{"compound": "gaseous SiMe(NEt2)", "system": "name: (diethylamido)(methyl)silicon", "method": "ωB97M-V//ωB97X-D3(BJ)", "ground state multiplicity M": 1}
{"compound": "gaseous W(OH)2Cl2", "method": "ωB97M-V//ωB97X-D3(BJ)", "multiplicity of the most stable spin state": 3}
{"compound": "gaseous PdBr⁻", "system": "anion of: palladium monobromide", "method": "ωB97M-V//ωB97X-D3(BJ)", "ground state multiplicity M": 1}